Simulation summary

We ran r²SCAN on the 119Sn Mössbauer spectrum of AgIn5Sn (space group C2/c) and found that its chemical isomer shift of tin relative to SnO2 or CaSnO3 is 2.71 mm/s, its Sn Mössbauer ΔEQ is -0.37 mm/s, its principal component of the electric field gradient at the tin site is 4.35 ×10²¹ V/m² and its EFG asymmetry parameter η at the Sn site is 0.36. We ran r²SCAN on Sn-119 Mossbauer data on Ba2Au2Sn (space group C2/c, monoclinic) and found that its chemical isomer shift of tin relative to SnO2 or CaSnO3 is 1.97 mm/s, its Sn Mössbauer ΔEQ is -0.94 mm/s, its principal component of the electric field gradient at the tin site is 11.2 ×10²¹ V/m² and its EFG asymmetry parameter η at the Sn site is 0.29. We ran r²SCAN on Sn-119 Mossbauer data on ordered CaSn0.5Ge0.5 (space group P2_1/m, monoclinic) and found that its chemical isomer shift of tin relative to SnO2 or CaSnO3 is 1.94 mm/s, its Sn Mössbauer ΔEQ is 1.74 mm/s, its principal component of the electric field gradient at the tin site is -19.8 ×10²¹ V/m² and its EFG asymmetry parameter η at the Sn site is 0.61. When Sn-119 Mossbauer data on La3Rh7Sn2 (space group R-3m, rhombohedral) is calculated with r²SCAN, the chemical isomer shift of tin relative to SnO2 or CaSnO3 is 1.68 mm/s, the Sn Mössbauer ΔEQ is 1.29 mm/s, the principal component of the electric field gradient at the tin site is -15.6 ×10²¹ V/m² and the EFG asymmetry parameter η at the Sn site is 0.00. We ran r²SCAN on Sn-119 Mossbauer data on BaGaSn (space group P6_3/mmc, hexagonal) and found that its chemical isomer shift of tin relative to SnO2 or CaSnO3 is 1.95 mm/s, its Sn Mössbauer ΔEQ is 0.57 mm/s, its principal component of the electric field gradient at the tin site is -6.87 ×10²¹ V/m² and its EFG asymmetry parameter η at the Sn site is 0.00. We ran r2SCAN+rVV10 on Sn-119 Mossbauer data on CaSn3Br8 (space group R-3m, rhombohedral) and found that its chemical isomer shift of tin relative to SnO2 or CaSnO3 is 4.26 mm/s, its Sn Mössbauer ΔEQ is -0.19 mm/s, its principal component of the electric field gradient at the tin site is 2.33 ×10²¹ V/m² and its EFG asymmetry parameter η at the Sn site is 0.08. When Sn-119 Mossbauer data on Pd4CuSn (space group C2/m, monoclinic) is calculated with r²SCAN, the chemical isomer shift of tin relative to SnO2 or CaSnO3 is 1.42 mm/s, the Sn Mössbauer ΔEQ is 0.48 mm/s, the principal component of the electric field gradient at the tin site is -5.13 ×10²¹ V/m² and the EFG asymmetry parameter η at the Sn site is 0.87. When Sn-119 Mossbauer data on Al2SnSe4 (space group Cccm, orthorhombic) is calculated with r2SCAN+rVV10, the chemical isomer shift of tin relative to SnO2 or CaSnO3 is 4.01 mm/s, the Sn Mössbauer ΔEQ is -0.26 mm/s, the principal component of the electric field gradient at the tin site is 2.76 ×10²¹ V/m² and the EFG asymmetry parameter η at the Sn site is 0.90. When Sn-119 Mossbauer data on Nb2AuSn (space group I4/mmm, tetragonal) is calculated with r²SCAN, the chemical isomer shift of tin relative to SnO2 or CaSnO3 is 1.46 mm/s, the Sn Mössbauer ΔEQ is 1.33 mm/s, the principal component of the electric field gradient at the tin site is -16.0 ×10²¹ V/m² and the EFG asymmetry parameter η at the Sn site is 0.00. We ran r²SCAN on Sn-119 Mossbauer data on CuAuSn (space group I4/mmm, tetragonal) and found that its chemical isomer shift of tin relative to SnO2 or CaSnO3 is 2.08 mm/s, its Sn Mössbauer ΔEQ is 0.63 mm/s, its principal component of the electric field gradient at the tin site is -7.59 ×10²¹ V/m² and its EFG asymmetry parameter η at the Sn site is 0.00. When Sn-119 Mossbauer data on Hf3Sn (space group P6_3/mmc, hexagonal) is calculated with r²SCAN, the chemical isomer shift of tin relative to SnO2 or CaSnO3 is 1.40 mm/s, the Sn Mössbauer ΔEQ is 0.21 mm/s, the principal component of the electric field gradient at the tin site is -2.50 ×10²¹ V/m² and the EFG asymmetry parameter η at the Sn site is 0.00. When the 119Sn Mössbauer spectrum of ZnFeSnF6 (space group C2) is calculated with r²SCAN, the chemical isomer shift of tin relative to SnO2 or CaSnO3 is 4.45 mm/s, the Sn Mössbauer ΔEQ is -0.19 mm/s, the principal component of the electric field gradient at the tin site is 2.08 ×10²¹ V/m² and the EFG asymmetry parameter η at the Sn site is 0.92. When Sn-119 Mossbauer data on Ca2Au8Sn (space group C2/m, monoclinic) is calculated with r²SCAN, the chemical isomer shift of tin relative to SnO2 or CaSnO3 is 2.12 mm/s, the Sn Mössbauer ΔEQ is 1.25 mm/s, the principal component of the electric field gradient at the tin site is -14.8 ×10²¹ V/m² and the EFG asymmetry parameter η at the Sn site is 0.35. When Sn-119 Mossbauer data on normal spinel Mg2SnO4 (space group Fd-3m, cubic) is calculated with r²SCAN, the chemical isomer shift of tin relative to SnO2 or CaSnO3 is 0.50 mm/s and the Sn Mössbauer ΔEQ is 0.00 mm/s. When Sn-119 Mossbauer data on HfIrSn (space group P-62m, hexagonal) is calculated with r²SCAN, the chemical isomer shift of tin relative to SnO2 or CaSnO3 is 1.36 mm/s, the Sn Mössbauer ΔEQ is 0.27 mm/s, the principal component of the electric field gradient at the tin site is -3.20 ×10²¹ V/m² and the EFG asymmetry parameter η at the Sn site is 0.21. When the 119Sn Mössbauer spectrum of MgAg4Sn (space group Cmmm) is calculated with r²SCAN, the chemical isomer shift of tin relative to SnO2 or CaSnO3 is 2.00 mm/s, the Sn Mössbauer ΔEQ is -0.59 mm/s, the principal component of the electric field gradient at the tin site is 7.14 ×10²¹ V/m² and the EFG asymmetry parameter η at the Sn site is 0.02. We ran r²SCAN on the 119Sn Mössbauer spectrum of Pd4Au4Sn (space group I4/mmm) and found that its chemical isomer shift of tin relative to SnO2 or CaSnO3 is 1.83 mm/s, its Sn Mössbauer ΔEQ is -0.75 mm/s, its principal component of the electric field gradient at the tin site is 9.02 ×10²¹ V/m² and its EFG asymmetry parameter η at the Sn site is 0.00. We ran r²SCAN on Sn-119 Mossbauer data on LiSc2SnO (space group P4/mmm, tetragonal) and found that its chemical isomer shift of tin relative to SnO2 or CaSnO3 is 1.66 mm/s, its Sn Mössbauer ΔEQ is 0.10 mm/s, its principal component of the electric field gradient at the tin site is -1.25 ×10²¹ V/m² and its EFG asymmetry parameter η at the Sn site is 0.00. When Sn-119 Mossbauer data on AgInSn (space group Ima2, orthorhombic) is calculated with r²SCAN, the chemical isomer shift of tin relative to SnO2 or CaSnO3 is 2.67 mm/s, the Sn Mössbauer ΔEQ is 0.36 mm/s, the principal component of the electric field gradient at the tin site is -3.88 ×10²¹ V/m² and the EFG asymmetry parameter η at the Sn site is 0.84. We ran r2SCAN+rVV10 on Sn-119 Mossbauer data on Na2CeSnCl8 (space group P2/m, monoclinic) and found that its chemical isomer shift of tin relative to SnO2 or CaSnO3 is 3.13 mm/s, its Sn Mössbauer ΔEQ is 0.86 mm/s, its principal component of the electric field gradient at the tin site is -10.3 ×10²¹ V/m² and its EFG asymmetry parameter η at the Sn site is 0.30. We ran r2SCAN+rVV10 on Sn-119 Mossbauer data on USn2Se4 (space group Pbam, orthorhombic) and found that its chemical isomer shift of tin relative to SnO2 or CaSnO3 is 3.46 mm/s, its Sn Mössbauer ΔEQ is 0.57 mm/s, its principal component of the electric field gradient at the tin site is -6.87 ×10²¹ V/m² and its EFG asymmetry parameter η at the Sn site is 0.00. We ran r²SCAN on Sn-119 Mossbauer data on Zn2GaSn (space group I-42d, tetragonal) and found that its chemical isomer shift of tin relative to SnO2 or CaSnO3 is 2.17 mm/s, its Sn Mössbauer ΔEQ is 1.57 mm/s, its principal component of the electric field gradient at the tin site is -18.9 ×10²¹ V/m² and its EFG asymmetry parameter η at the Sn site is 0.00. We ran r²SCAN on the 119Sn Mössbauer spectrum of PtSnSe (space group P213) and found that its chemical isomer shift of tin relative to SnO2 or CaSnO3 is 1.99 mm/s, its Sn Mössbauer ΔEQ is -1.87 mm/s, its principal component of the electric field gradient at the tin site is 22.5 ×10²¹ V/m² and its EFG asymmetry parameter η at the Sn site is 0.00. We ran r2SCAN+rVV10 on Sn-119 Mossbauer data on La2SnSe (space group Cmcm, orthorhombic) and found that its chemical isomer shift of tin relative to SnO2 or CaSnO3 is 1.97 mm/s, its Sn Mössbauer ΔEQ is 1.42 mm/s, its principal component of the electric field gradient at the tin site is -16.8 ×10²¹ V/m² and its EFG asymmetry parameter η at the Sn site is 0.34. We ran r²SCAN on the 119Sn Mössbauer spectrum of Sc2Pt2Sn (space group C2/c) and found that its chemical isomer shift of tin relative to SnO2 or CaSnO3 is 1.57 mm/s, its Sn Mössbauer ΔEQ is 0.22 mm/s, its principal component of the electric field gradient at the tin site is -2.68 ×10²¹ V/m² and its EFG asymmetry parameter η at the Sn site is 0.06. When the 119Sn Mössbauer spectrum of Pd8SnGe2 (space group Immm) is calculated with r²SCAN, the chemical isomer shift of tin relative to SnO2 or CaSnO3 is 1.49 mm/s, the Sn Mössbauer ΔEQ is 0.34 mm/s, the principal component of the electric field gradient at the tin site is -3.73 ×10²¹ V/m² and the EFG asymmetry parameter η at the Sn site is 0.75. When Sn-119 Mossbauer data on Fe2VSn (space group Fm-3m, cubic) is calculated with r²SCAN, the chemical isomer shift of tin relative to SnO2 or CaSnO3 is 1.20 mm/s, the Sn Mössbauer ΔEQ is 0.02 mm/s, the principal component of the electric field gradient at the tin site is -0.21 ×10²¹ V/m² and the EFG asymmetry parameter η at the Sn site is 0.00. When Sn-119 Mossbauer data on Y3Sn2 (space group P4/mbm, tetragonal) is calculated with r²SCAN, the chemical isomer shift of tin relative to SnO2 or CaSnO3 is 1.80 mm/s, the Sn Mössbauer ΔEQ is -1.25 mm/s, the principal component of the electric field gradient at the tin site is 14.9 ×10²¹ V/m² and the EFG asymmetry parameter η at the Sn site is 0.21. We ran r²SCAN on the 119Sn Mössbauer spectrum of CaRuSn2 (space group Cmcm) and found that its chemical isomer shift of tin relative to SnO2 or CaSnO3 is 1.81 mm/s, its Sn Mössbauer ΔEQ is -1.38 mm/s, its principal component of the electric field gradient at the tin site is 16.6 ×10²¹ V/m² and its EFG asymmetry parameter η at the Sn site is 0.17. We ran r²SCAN on Sn-119 Mossbauer data on Rb2SnO2 (space group P2_12_12_1, orthorhombic) and found that its chemical isomer shift of tin relative to SnO2 or CaSnO3 is 1.88 mm/s, its Sn Mössbauer ΔEQ is 2.01 mm/s, its principal component of the electric field gradient at the tin site is -23.7 ×10²¹ V/m² and its EFG asymmetry parameter η at the Sn site is 0.40. We ran r²SCAN on Sn-119 Mossbauer data on Au8Ga2Sn (space group C2/m, monoclinic) and found that its chemical isomer shift of tin relative to SnO2 or CaSnO3 is 2.11 mm/s, its Sn Mössbauer ΔEQ is 0.76 mm/s, its principal component of the electric field gradient at the tin site is -9.03 ×10²¹ V/m² and its EFG asymmetry parameter η at the Sn site is 0.27. We ran r2SCAN+rVV10 on Sn-119 Mossbauer data on K4SnS4 (space group P4_2/nmc, tetragonal) and found that its chemical isomer shift of tin relative to SnO2 or CaSnO3 is 1.23 mm/s, its Sn Mössbauer ΔEQ is 0.04 mm/s, its principal component of the electric field gradient at the tin site is -0.46 ×10²¹ V/m² and its EFG asymmetry parameter η at the Sn site is 0.00.